Ni(CH3N(CH3)CHCH(CH3)O)(dmap) + H2 product channel of the gas-phase Ni(dmap)2 + H reaction, dmap: 1-dimethylamino-2-propoxide
functional: transition-state theory with Eckart tunneling on PBE0-D3(BJ)//ωB97X-D3(BJ)
remark: not checked against measurements; spin-contaminated
log₁₀ of the second-order rate constant (cm³ molecule⁻¹ s⁻¹) in the infinite-pressure limit at 100 °C: -12.4
log₁₀ of the second-order rate constant (cm³ molecule⁻¹ s⁻¹) in the infinite-pressure limit at 200 °C: -12.0
log₁₀ of the second-order rate constant (cm³ molecule⁻¹ s⁻¹) in the infinite-pressure limit at 300 °C: -11.7
log₁₀ of the second-order rate constant (cm³ molecule⁻¹ s⁻¹) in the infinite-pressure limit at 400 °C: -11.4

ligand redistribution WF6(g) + Al(CH3)2Cl(g) → WClF5(g) + Al(CH3)2F(g)
functional: transition-state theory with Eckart tunneling on r²SCAN-D4//ωB97X-D3(BJ) (ωB97X-V for some structures)
remark: not checked against measurements
log₁₀ of the second-order rate constant (cm³ molecule⁻¹ s⁻¹) in the infinite-pressure limit at 100 °C: -18.3
log₁₀ of the second-order rate constant (cm³ molecule⁻¹ s⁻¹) in the infinite-pressure limit at 200 °C: -17.5
log₁₀ of the second-order rate constant (cm³ molecule⁻¹ s⁻¹) in the infinite-pressure limit at 300 °C: -16.9
log₁₀ of the second-order rate constant (cm³ molecule⁻¹ s⁻¹) in the infinite-pressure limit at 400 °C: -16.6

gas-phase reaction HCl + SiH3OSiOSiH3 → SiHCl(OSiH3)2, second reactant: a molecular model of a twofold Si, which is a silylene; surface modeled: silica
functional: transition-state theory with Eckart tunneling on ωB97M-V//ωB97X-D3(BJ)
remark: not checked against measurements
log₁₀ of the second-order rate constant (cm³ molecule⁻¹ s⁻¹) in the infinite-pressure limit at 100 °C: -20.9
log₁₀ of the second-order rate constant (cm³ molecule⁻¹ s⁻¹) in the infinite-pressure limit at 200 °C: -19.3
log₁₀ of the second-order rate constant (cm³ molecule⁻¹ s⁻¹) in the infinite-pressure limit at 300 °C: -18.2
log₁₀ of the second-order rate constant (cm³ molecule⁻¹ s⁻¹) in the infinite-pressure limit at 400 °C: -17.4

homogeneous gas reaction TiF4 + SiH3 → TiF3 + SiH3F (abstraction route)
functional: transition-state theory with Eckart tunneling on PW6B95-D3(BJ)//ωB97X-D3(BJ)
remark: not checked against measurements
log₁₀ of the second-order rate constant (cm³ molecule⁻¹ s⁻¹) in the infinite-pressure limit at 100 °C: -15.3
log₁₀ of the second-order rate constant (cm³ molecule⁻¹ s⁻¹) in the infinite-pressure limit at 200 °C: -14.7
log₁₀ of the second-order rate constant (cm³ molecule⁻¹ s⁻¹) in the infinite-pressure limit at 300 °C: -14.2
log₁₀ of the second-order rate constant (cm³ molecule⁻¹ s⁻¹) in the infinite-pressure limit at 400 °C: -13.9

gas-phase ligand exchange Ti(N(CH3)2)4 + Si2H6 → TiH(N(CH3)2)3 + CH3N(CH3)SiH2SiH3
functional: transition-state theory with Eckart tunneling on PW6B95-D3(BJ)//ωB97X-D3(BJ)
remark: not checked against measurements
log₁₀ of the second-order rate constant (cm³ molecule⁻¹ s⁻¹) in the infinite-pressure limit at 100 °C: -21.4
log₁₀ of the second-order rate constant (cm³ molecule⁻¹ s⁻¹) in the infinite-pressure limit at 200 °C: -20.1
log₁₀ of the second-order rate constant (cm³ molecule⁻¹ s⁻¹) in the infinite-pressure limit at 300 °C: -19.3
log₁₀ of the second-order rate constant (cm³ molecule⁻¹ s⁻¹) in the infinite-pressure limit at 400 °C: -18.7

gas-phase reaction CH3CH2OH + cyclo[OSiH2OSiH2OSiH2] → CH3CH2OSiH2OSiH2OSiH2OH, second reactant: a molecular model of a siloxane ring of three Si; surface modeled: silica
functional: transition-state theory with Eckart tunneling on ωB97M-V//ωB97X-D3(BJ)
remark: not checked against measurements
log₁₀ of the second-order rate constant (cm³ molecule⁻¹ s⁻¹) in the infinite-pressure limit at 100 °C: -26.1
log₁₀ of the second-order rate constant (cm³ molecule⁻¹ s⁻¹) in the infinite-pressure limit at 200 °C: -23.7
log₁₀ of the second-order rate constant (cm³ molecule⁻¹ s⁻¹) in the infinite-pressure limit at 300 °C: -22.1
log₁₀ of the second-order rate constant (cm³ molecule⁻¹ s⁻¹) in the infinite-pressure limit at 400 °C: -20.9

addition channel of the gas-phase MoOF4 + H2O reaction leading to Mo(OH)2F4
functional: transition-state theory with Eckart tunneling on PBE0-D3(BJ)//ωB97X-D3(BJ)
remark: not checked against measurements; may be far slower at low pressure
log₁₀ of the second-order rate constant (cm³ molecule⁻¹ s⁻¹) in the infinite-pressure limit at 100 °C: -26.8
log₁₀ of the second-order rate constant (cm³ molecule⁻¹ s⁻¹) in the infinite-pressure limit at 200 °C: -24.1
log₁₀ of the second-order rate constant (cm³ molecule⁻¹ s⁻¹) in the infinite-pressure limit at 300 °C: -22.2
log₁₀ of the second-order rate constant (cm³ molecule⁻¹ s⁻¹) in the infinite-pressure limit at 400 °C: -20.8

gas-phase reaction MoO2Br2 + Si(OSiH3)3 → MoO2Br + SiBr(OSiH3)3, second reactant: a molecular model of an E′ centre, which is a threefold Si with an unpaired electron; surface modeled: silica
functional: transition-state theory with Eckart tunneling on PW6B95-D3(BJ)//ωB97X-D3(BJ)
remark: not checked against measurements; the pair has a much lower bound form, so the molecule may stay on the site instead; part of the path wasn't followed, so the barrier may be higher; overstated, as the saddle lies below the reactants; another path may be far faster
log₁₀ of the second-order rate constant (cm³ molecule⁻¹ s⁻¹) in the infinite-pressure limit at 100 °C: -12.8
log₁₀ of the second-order rate constant (cm³ molecule⁻¹ s⁻¹) in the infinite-pressure limit at 200 °C: -13.6
log₁₀ of the second-order rate constant (cm³ molecule⁻¹ s⁻¹) in the infinite-pressure limit at 300 °C: -14.1
log₁₀ of the second-order rate constant (cm³ molecule⁻¹ s⁻¹) in the infinite-pressure limit at 400 °C: -14.4

ligand redistribution Ga(CH3)3(g) + BCl3(g) → Ga(CH3)2Cl(g) + BCl2CH3(g)
functional: transition-state theory with Eckart tunneling on ωB97M-V//ωB97X-D3(BJ)
remark: not checked against measurements
log₁₀ of the second-order rate constant (cm³ molecule⁻¹ s⁻¹) in the infinite-pressure limit at 100 °C: -18.1
log₁₀ of the second-order rate constant (cm³ molecule⁻¹ s⁻¹) in the infinite-pressure limit at 200 °C: -17.3
log₁₀ of the second-order rate constant (cm³ molecule⁻¹ s⁻¹) in the infinite-pressure limit at 300 °C: -16.8
log₁₀ of the second-order rate constant (cm³ molecule⁻¹ s⁻¹) in the infinite-pressure limit at 400 °C: -16.4

gas-phase CH3OH activation by Ru(CO)4 through oxidative addition to yield RuH(CH3O)(CO)4
functional: transition-state theory with Eckart tunneling on ωB97M-V//ωB97X-D3(BJ)
remark: this method missed its lab check on rates; may be far slower at low pressure
log₁₀ of the second-order rate constant (cm³ molecule⁻¹ s⁻¹) in the infinite-pressure limit at 100 °C: -23.1
log₁₀ of the second-order rate constant (cm³ molecule⁻¹ s⁻¹) in the infinite-pressure limit at 200 °C: -21.4
log₁₀ of the second-order rate constant (cm³ molecule⁻¹ s⁻¹) in the infinite-pressure limit at 300 °C: -20.2
log₁₀ of the second-order rate constant (cm³ molecule⁻¹ s⁻¹) in the infinite-pressure limit at 400 °C: -19.3

gas-phase reaction SnCl4 + HI → SnCl3I + HCl
functional: transition-state theory with Eckart tunneling on PBE0-D3(BJ)//ωB97X-D3(BJ)
remark: the same calculation in ωB97M-V missed its lab check on rates
log₁₀ of the second-order rate constant (cm³ molecule⁻¹ s⁻¹) in the infinite-pressure limit at 100 °C: -20.8
log₁₀ of the second-order rate constant (cm³ molecule⁻¹ s⁻¹) in the infinite-pressure limit at 200 °C: -19.1
log₁₀ of the second-order rate constant (cm³ molecule⁻¹ s⁻¹) in the infinite-pressure limit at 300 °C: -17.9
log₁₀ of the second-order rate constant (cm³ molecule⁻¹ s⁻¹) in the infinite-pressure limit at 400 °C: -17.1

metathesis reaction WCl5(g) + SiH3N(CH3)2(g) → W(N(CH3)2)Cl4(g) + SiH3Cl(g)
functional: transition-state theory with Eckart tunneling on ωB97M-V//ωB97X-D3(BJ)
remark: not checked against measurements; overstated, as the saddle lies below the reactants; strong spin-orbit coupling is left out
log₁₀ of the second-order rate constant (cm³ molecule⁻¹ s⁻¹) in the infinite-pressure limit at 100 °C: -16.3
log₁₀ of the second-order rate constant (cm³ molecule⁻¹ s⁻¹) in the infinite-pressure limit at 200 °C: -16.3
log₁₀ of the second-order rate constant (cm³ molecule⁻¹ s⁻¹) in the infinite-pressure limit at 300 °C: -16.2
log₁₀ of the second-order rate constant (cm³ molecule⁻¹ s⁻¹) in the infinite-pressure limit at 400 °C: -16.2

CrO2Cl2 + SiH4 → CrO2(SiH3)Cl + HCl (silylation, gas phase)
functional: transition-state theory with Eckart tunneling on r²SCAN-D4//ωB97X-D3(BJ)
remark: not checked against measurements; a lower saddle may exist
log₁₀ of the second-order rate constant (cm³ molecule⁻¹ s⁻¹) in the infinite-pressure limit at 100 °C: -35.9
log₁₀ of the second-order rate constant (cm³ molecule⁻¹ s⁻¹) in the infinite-pressure limit at 200 °C: -31.1
log₁₀ of the second-order rate constant (cm³ molecule⁻¹ s⁻¹) in the infinite-pressure limit at 300 °C: -27.9
log₁₀ of the second-order rate constant (cm³ molecule⁻¹ s⁻¹) in the infinite-pressure limit at 400 °C: -25.6

the gas-phase insertion SiF4 + SiH2 → SiH2FSiF3
functional: transition-state theory with Eckart tunneling on PBE0-D3(BJ)//ωB97X-D3(BJ)
remark: the same calculation in ωB97M-V missed its lab check on rates; may be far slower at low pressure
log₁₀ of the second-order rate constant (cm³ molecule⁻¹ s⁻¹) in the infinite-pressure limit at 100 °C: -13.4
log₁₀ of the second-order rate constant (cm³ molecule⁻¹ s⁻¹) in the infinite-pressure limit at 200 °C: -13.3
log₁₀ of the second-order rate constant (cm³ molecule⁻¹ s⁻¹) in the infinite-pressure limit at 300 °C: -13.1
log₁₀ of the second-order rate constant (cm³ molecule⁻¹ s⁻¹) in the infinite-pressure limit at 400 °C: -13.0

gas-phase reaction Si(CH3)3(OCH3) + Si(O)(OSiH3)3 → Si(CH2)(CH3)2(OCH3) + Si(OH)(OSiH3)3, second reactant: a molecular model of a non-bridging oxygen, which is an Si-O radical; surface modeled: silica
functional: transition-state theory with Eckart tunneling on PW6B95-D3(BJ)//ωB97X-D3(BJ)
remark: not checked against measurements; overstated, as the saddle lies below the reactants
log₁₀ of the second-order rate constant (cm³ molecule⁻¹ s⁻¹) in the infinite-pressure limit at 100 °C: -13.5
log₁₀ of the second-order rate constant (cm³ molecule⁻¹ s⁻¹) in the infinite-pressure limit at 200 °C: -14.4
log₁₀ of the second-order rate constant (cm³ molecule⁻¹ s⁻¹) in the infinite-pressure limit at 300 °C: -14.9
log₁₀ of the second-order rate constant (cm³ molecule⁻¹ s⁻¹) in the infinite-pressure limit at 400 °C: -15.2

homogeneous gas reaction ZrCl4 + CH3 → ZrCl3 + CH3Cl (abstraction route)
functional: transition-state theory with Eckart tunneling on CCSD(T)//ωB97X-D3(BJ)
remark: not checked against measurements; its basis overbinds saddles with such heavy atoms, so the barrier is probably too low
log₁₀ of the second-order rate constant (cm³ molecule⁻¹ s⁻¹) in the infinite-pressure limit at 100 °C: -27.0
log₁₀ of the second-order rate constant (cm³ molecule⁻¹ s⁻¹) in the infinite-pressure limit at 200 °C: -23.6
log₁₀ of the second-order rate constant (cm³ molecule⁻¹ s⁻¹) in the infinite-pressure limit at 300 °C: -21.6
log₁₀ of the second-order rate constant (cm³ molecule⁻¹ s⁻¹) in the infinite-pressure limit at 400 °C: -20.2